Calculated properties

formula, space group, system, functional, remark, result, expt.
Ga(CH3)3 adsorbed on the clean GaAs(110) surface, -, "coverage 0.74 per nm², reacted: split into GaC2H6 (on As) and CH3 (on Ga), 1 Ga-C bond opened", r2SCAN+rVV10, this method missed its lab check; other products may be lower, "adsorption energy with surface reaction, referenced to the gas-phase molecule (exothermic negative) -1.41 eV", -
InGaZnO4 (IGZO), "P2/m, monoclinic", "Zn-on-Ga antisite defect (Zn_Ga), with its cations ordered, net spin 2 μB at charge +1 and 1 μB at charge 0, in a metastable form at charge +1", DD-r2SCAN, -, "generalized coordinate change ΔQ, charge states +1/0 3.31 amu^½ Å; maximum atomic displacement between charge states +1 and 0 0.20 Å", -
the gas-phase dissociative electron attachment e⁻ + GaCl3(NHMe2) → GaCl2(NHMe2) + Cl⁻, -, -, PBE0-D3(BJ)//ωB97X-D3(BJ), not checked against measurements, 0 K thermochemical threshold energy 0.95 eV, -
alpha-alumina, "R-3c, rhombohedral", "Ca dopant on an Al site (Ca_Al), net spin 2 μB at charge +1 and 1 μB at charge 0", DFT-HSE06, -, "generalized coordinate change ΔQ, charge states +1/0 1.63 amu^½ Å; maximum atomic displacement between charge states +1 and 0 0.16 Å", -
silicon-I, -, "vacancy–H complex (V_Si–H_i), charge 0, spin 1/2, about Cs symmetry, nucleus: Si with 4 Si at 2.36 Å, 3.8 Å from the atom with the most spin", DFT-HSE06, the isotropic part lacks core polarization, isotropic part of the ²⁹Si hyperfine tensor -27.5 MHz; axial component b of the ²⁹Si hyperfine tensor (A∥ = a + 2b) -4.80 MHz, -
gaseous MnBr(CO)5, -, name: bromopentacarbonylmanganese, r2SCAN-D4//ωB97X-D3(BJ), not checked against measurements; the double hybrid and the other functionals disagree, vertical ionisation energy (VIE) 8.72 eV; vertical electron affinity EA_v 0.89 eV, -
amorphous GaZnO_x (Ga/Zn = 5/1), -, "O atom (bonded to 2 Ga and 1 Zn; 2.78 Å from the defect) at an O vacancy holding one H (charge -1; as H on metal; the missing O was bonded to 2 Ga and 2 Zn; nearest metals Ga at 1.4 Å, Ga at 1.7 Å, Ga at 2.1 Å, Ga at 3.0 Å and Ga at 3.6 Å)", DFT-r2SCAN, "not checked against measurements; a learned potential made the glass; metals trap two of the electrons, and in HSE06 such forms are almost never as stable as charge +1; without the cell's charged background, about 0.2 eV higher per unit of positive charge; with the core hole its sign may differ", O 1s BE shift (initial state only) vs. mean O BE of the defect-free film -0.69 eV; change in the atom's initial-state O 1s binding energy on introducing the defect 0.20 eV, -
a free-standing (-111) film of 6 cation layers cut from monoclinic (P21/c) HfO2, -, "bare, doped with 2 Nd for Hf and 1 O vacancy per 44 Å² cell, dopants in the second cation layer", LDA on r2SCAN+rVV10 geometries, not checked against measurements, solution energy (taking up hexagonal Nd2O3 and giving off monoclinic HfO2) 0.437 eV per Nd; doping-induced change in the vacuum level difference (dopant-side surface minus opposite surface) 0.06 eV, -
ordered Hf0.5Zr0.5O2, "Pc, monoclinic", "Al–vacancy complex (Al_Zr–V_O), polar orthorhombic phase, Hf and Zr in alternate (001) planes, charge +2, spin 1/2, on the O site with 2 Hf and 2 Zr at a mean 2.19 Å, about C1 symmetry, nucleus: Zr with 7 O at 2.04 to 2.51 Å, 2.51 Å from the atom with the most spin", DFT-HSE06, the isotropic part lacks core polarization, axial hyperfine parameter b of ⁹¹Zr (defined by A∥ = a + 2b) -0.31 MHz, -
"GaEt3 adsorbed on Si0.5Ge0.5(100)-(2×1), with one Cl on each dimer atom", -, "coverage 0.82 per nm², intact", r2SCAN+rVV10, "one random arrangement of the alloy; at best metastable, as a reacted form is lower in r2SCAN+rVV10", shortest Ga-Cl bond length between adsorbate and surface 2.90 Å; largest change in Ga-C bond length on adsorption 0.011 Å, -
"thermal ALD of RuAl on Al-terminated RuAl(100) from Ru(C6H6)(chd), then Al(CH3)3", -, "doses: 10 Pa for 2 s then 100 Pa for 10 s, with 5 s purges, chd: 1,3-cyclohexadiene", a mean-field microkinetic model on optB88-vdW//rev-vdW-DF2 (worse than guessing on published processes), "this model missed its lab check; growth from the precursor alone may be false; the model has no sink for the precursor's carbon, so any that stays limits growth; no growth of RuAl, with solid C favoured; that may be false, as this functional puts deposition too far uphill", net areal density of Al atoms added per cycle at 100 °C 0.00 atoms/nm²; net areal density of Ru atoms added per cycle at 100 °C 0.00 atoms/nm², -
ZnO (P63mc) with B on 6.25% of the Zn sites (2.6×10²¹ cm⁻³), -, "periodic array of neutral dopants, at the undoped r2SCAN lattice, no spin-orbit coupling", LAK on r2SCAN geometries, the same calculation in HSE06 missed its lab check, "Burstein–Moss shift of the undoped host at the same electron concentration in the rigid-band approximation 1.965 eV; optical effective mass of the undoped host in the rigid-band approximation at the same electron concentration 0.579 m0; unscreened plasma frequency ħω_p (rigid-band model of the undoped host, same electron density) 2.51 eV", -
"the aqueous conversion of [Sn(C2H6O7P2)(H2O)3] (roughly square pyramidal, singlet, ligand bound by 2 phosphoryl O, protonated at alcohol O and phosphoryl O ×2) to [Sn(C2H6O7P2)(H2O)2] (seesaw, singlet, ligand bound by 2 phosphoryl O, protonated at alcohol O and phosphoryl O ×2)", -, "balanced by liquid water; ligand, in any protonation state: 1-hydroxyethane-1,1-diphosphonate", r2SCAN-D4/SMD//B3LYP-D4 with no outer waters, not checked against measurements, "standard Gibbs energy change (ΔG°, 25 °C) -6.2 kJ/mol", -
interstitial F in amorphous Ga-Zn oxide (Ga:Zn = 1:1), -, "at a site where it rests at charge -1 as a fluoride ion, with F bonded to Zn at 1.96 Å, Zn at 2.09 Å, Fermi level at the conduction band minimum, against ½F2", HSE06 (relaxed in HSE06), a learned potential made the glass; not checked against measurements; one site in one model, E^f (q = -1) -3.50 eV, -
Cu4Lu3Ge4, "Immm, orthorhombic", "r2SCAN structure, axes a < b < c", r2SCAN with spin–orbit coupling + Boltzmann transport with a constant relaxation time, the same calculation in r2SCAN missed its lab check on Hall coefficients for a constant mean free path; a component's sign depends on the scattering that is assumed; so anisotropic that a polycrystal's value can lie far from the mean, "ordinary Hall effect (OHE) coefficient in a weak a-axis magnetic field at 295 K (negative for electrons) 5.81 ×10⁻¹⁰ m³/C; ordinary low-field Hall coefficient R_H for B ∥ b at 295 K (negative for electrons) -0.174 ×10⁻¹⁰ m³/C; low-field ordinary Hall coefficient R_H at 295 K for B ∥ c 9.44 ×10⁻¹⁰ m³/C; ordinary Hall coefficient R_0 in the weak-field limit at 295 K, averaged over directions (negative for electron-like carriers) 5.03 ×10⁻¹⁰ m³/C", -
a-SiO2 (4.1 OH/nm²), -, "reaction O-H* + MoCl5 → O-MoCl4* + HCl at a full inhibitor layer of butyl(dimethylamino)dimethylsilane (bound by SiMe2(nBu)(NMe2) + H* → SiC6H15* + C2H7N; 2.1 per nm²), 1.45 nm² cell", optB88-vdW//r2SCAN+rVV10, "not checked against measurements; from a constrained structure, not a true saddle; one patch of a glass that a learned potential made; the slab has a lower form", "energy of the transition state with respect to the separated reactants 0.40 eV; E_TS − E_IS, with the adsorbed state as initial state (IS) 1.27 eV; inhibitor-induced shift in transition-state energy (inhibited minus uninhibited surface, each at its best site) 1.02 eV", -
Ga-P bond-breaking step in wet etching of GaP (modeled by the Ga(OH)2(H2O)-PH2 cluster) by liquid water, -, "2 further explicit waters, in pure water, hydrolysis", ωB97M-V/SMD//B3LYP-D4, "this method missed its lab check; in ωB97M-V/SMD it lies below a neighboring minimum, so is no barrier from that side; includes the metal's uptake of water; the metal may hold too few waters", "ΔG of TS2 vs. separated reactants (Ga–P cleavage, 25 °C) 10.1 kJ/mol", -
"Hf0.5Zr0.5O2 with the monoclinic P21/c structure, Gd acceptors on 6.25% of the cation sublattice, O-site vacancies (1.56%) providing charge compensation", -, "clamped to the polar phase's (001) plane at -1% biaxial strain, in its own lowest orientation, one quasi-random Hf15Zr15Gd2O63 cell", HSE06 on r2SCAN+rVV10 geometries, not checked against measurements; 4f levels left out, calculated band gap (counting any defect levels) 5.36 eV, -
NiSi (nickel monosilicide), "Pnma, orthorhombic", "In dopant on a Si site (In_Si), rich limits set by the pure elements or spontaneous vacancies, ignoring other compounds", DFT-r2SCAN, not checked against measurements, "E_sol(In), Ni-rich, μ_In = E_bulk(In) 0.32 eV; E_sol(In), Si-rich, μ_In = E_bulk(In) 1.27 eV", -
conversion of adsorbed CH3C(O)CHCCHCH and adsorbed oxygen into adsorbed CH3C(O)CHCCHC and adsorbed OH on Ir(111), -, -, harmonic transition-state theory on optB88-vdW//rev-vdW-DF2, the same calculation in rev-vdW-DF2 missed its lab check on barriers, "200 °C forward rate constant per site at unit coverages, log10(k/s⁻¹) 0.4; 300 °C forward rate constant per site at unit coverages, log10(k/s⁻¹) 2.6; 400 °C forward rate constant per site at unit coverages, log10(k/s⁻¹) 4.2; log10 of the reverse rate coefficient in s⁻¹ per surface site at 300 °C, for unit coverages of the reacting species 5.5", -
"dissociative (e,2e) ionization of gas-phase Se(CF3)2 to CF3⁺ and neutral Se(CF3)", -, -, B2GP-PLYP-D3(BJ)//ωB97X-D3(BJ), not checked against measurements, 0 K thermochemical threshold energy 11.65 eV, -
entrance-channel complex of the gas-phase Al(CH3)3 + SiCl(OSiH3)3 → Al(CH3)2Cl + Si(CH3)(OSiH3)3 reaction, -, singlet; second reactant: a molecular model of a chloride; surface modeled: silica, PBE0-D3(BJ)//ωB97X-D3(BJ), not checked against measurements, enthalpy change from the free reactants at 298 K -51.9 kJ/mol, -
N on O's site in amorphous In-Ga-Zn oxide (In:Ga:Zn = 2:2:1), -, "at an O site originally bonded to Zn at 1.91 Å, In at 2.14 Å, In at 2.18 Å, In at 2.25 Å", DD-PBE0, "a learned potential made the glass; not checked against measurements, and a related check on crystals missed; a single hole may be bound too weakly; one site in one model", transition level ε(+1/0) measured down from the CBM 1.31 eV; transition level ε(0/-1) measured down from the CBM 0.95 eV; transition level ε(+1/0) measured from the VBM 2.25 eV; transition level ε(0/-1) measured from the VBM 2.61 eV, -
amorphous In-Ga-Zn oxide (In:Ga:Zn = 3:1:1), -, "In atom (neighbours O at 2.10, 2.11, 2.21, 2.23 and 2.36 Å; nearest metal Ga at 3.10 Å; 1.71 Å from the defect) at an O vacancy (charge +1; the missing O was bonded to 2 In and 1 Ga; nearest metals In at 1.7 Å, Ga at 2.0 Å, In at 2.3 Å, In at 3.0 Å and In at 3.4 Å)", LAK on r2SCAN geometries, not checked against measurements; a learned potential made the glass; it may ionize in a larger cell; the isotropic part lacks core polarization; this form is never the stable one in HSE06, isotropic ¹¹⁵In HFCC 1511 MHz; ¹¹⁵In hyperfine coupling tensor principal component (smallest in magnitude) 1461 MHz; ¹¹⁵In A-tensor principal value (middle by absolute value) 1464 MHz; principal hyperfine parameter A_ii of ¹¹⁵In (largest in magnitude) 1608 MHz, -
polar o-phase of HfO2 (Pca2₁), -, "clamped to the polar phase's (101) plane at -3% biaxial strain, in its own lowest orientation", DFT (LDA), not checked against measurements, shortest axis of the pseudocubic unit cell 4.828 Å; intermediate-length cell edge in the pseudocubic setting 4.986 Å; longest pseudocubic lattice constant 5.185 Å, -
Mo(110) with 3.6 F per nm² on its terrace, -, "etch step *MoF + *F → MoF2(g) (the Mo is an adatom, and takes F from the terrace), 1.12 nm² cell", r2SCAN+rVV10, not checked against measurements; a higher saddle may lie on the way, E_a 0.79 eV; E_TS − E_products(ads) 0.54 eV, -
Nb5Si3 (pentaniobium trisilicide), "I4/mcm, tetragonal", -, optB88-vdW//rev-vdW-DF2, -, formation enthalpy -0.59 eV atom⁻¹, "formation enthalpy = -116 kcal/mol, or -0.6288 eV/atom (298 K)"
the gas-phase dissociation TaCl(NH2) → TaCl + NH2, -, -, B2GP-PLYP-D3(BJ)//ωB97X-D3(BJ), not checked against measurements; a ground state's spin is unsure; spin-contaminated, bond cleavage energy at 0 K 4.67 eV, -
rutile TiO2 codoped with 1 Ga_Ti and 1 Cl_O per 8 f.u., -, "lowest arrangement found, stress-free, space group Cm, the ideal rutile cell's axes a ≤ b", r2SCAN+rVV10, not checked against measurements, "unit-cell dimension a 4.685 Å; b 4.685 Å; lattice parameter c 2.981 Å; V_f.u. 32.65 Å^3; largest deviation of α, β or γ from 90° 3.8 deg", -
SiF2/Mo3Si(110) (Si-terminated), -, -, optB88-vdW//rev-vdW-DF2, the same calculation in rev-vdW-DF2 missed its lab check, "surface binding energy of the adsorbate, E_b (negative if bound) -1.92 eV; formation energy referenced to gas-phase HF, SiH4 and H2 -3.12 eV", -
"hydroxylated monoclinic ZrO2(-111), with 4.5 bridging OH per nm²", -, "reaction O-H* + Hf(MeCp)2Me2 → O-Hf(MeCp)Me2* + MeCpH (Hf(MeCp)2Me2 = dimethylbis(methylcyclopentadienyl)hafnium), 1.33 nm² cell", rev-vdW-DF2//r2SCAN+rVV10, not checked against measurements, "ΔE_rxn (separated reactants → adsorbed products) -1.11 eV; energy of the separated products relative to the separated reactants -0.49 eV; ΔE_r for non-interacting reactants going to non-interacting products, with the surface annealed -0.89 eV; gaseous product desorption energy 0.62 eV", -
cubic zinc-blende (F-43m) Al0.75Sc0.25N with 6.25% O on the anion sublattice and compensating cation vacancies on 2.08% of cation sites, -, "stress-free, one quasi-random Al35Sc12N45O3 cell", HSE06 on r2SCAN+rVV10 geometries, not checked against measurements, "VBO vs. wurtzite phase, anion-site alignment 0.57 eV; conduction band edge position relative to the wurtzite conduction band edge, aligned at the anions -0.89 eV", -